{"formula": "gaseous Co(tmeda)", "case": "name: (tetramethylethylenediamine)cobalt", "xc": "ωB97X-D3(BJ)", "remark": "a ground state's spin is unsure", "shortest centre–ligand Co–N bond distance [Å]": 2.222, "center-to-ligand d_max(Co–N) [Å]": 2.235, "N-Co-N bond angle [degrees]": 81}